Computed values

SSe3W2, 2D sheet / LDA (remark: doubtful) / ionization potential 5.64 eV
Al2TeSe, sheet, on the lattice of Ga2TeSe / PBE (remark: doubtful) / ionization potential 5.43 eV
Bi4GeSnTe8, 2D sheet / PBEsol (remark: doubtful: the k-points may have missed a band edge, or a crossing of bands) / ionization potential 5.10 eV
GaS, 2D sheet, biaxial in-plane strain ε = +1.5% / rev-vdW-DF2 / ionization potential 6.14 eV
Se2W, 2D sheet, biaxial in-plane strain ε = +4% / PBE / ionization potential 5.16 eV
MoSe2, 2D sheet / HSE06 / ionization potential 5.71 eV
CPH6F, 2D sheet / rev-vdW-DF2 (remark: doubtful) / ionization potential 6.46 eV
HfSSe, 2D sheet / PBE / ionization potential 5.92 eV
OPb, 2D sheet / HSE03 / ionization potential 5.14 eV
GeSe, 2D sheet, +1.6% in-plane uniaxial strain perpendicular to the shortest lattice vector, other dimensions fixed / LAK (remark: doubtful) / ionization potential 6.26 eV
Bi2GeTe4, 2D sheet, biaxial in-plane strain ε = -0.8% / PBEsol (remark: doubtful) / ionization potential 5.13 eV
ITl, 2D sheet, biaxial in-plane strain ε = +4.5% / r2SCAN / ionization potential 5.82 eV
CuCl, sheet / PBE / ionization potential 5.61 eV
Hf2ZrTiN4Br4, sheet, +1.5% biaxial strain in its plane / r2SCAN (remark: doubtful) / ionization potential 6.78 eV
AlGaIn2Se6, 2D sheet / PBE / ionization potential 5.38 eV
Al2SeS, sheet / r2SCAN / ionization potential 6.32 eV